DFT results

Calculations on PbOs₂O₆ in P3̄1m with r2SCAN yield a formation enthalpy of -1.16 eV per atom.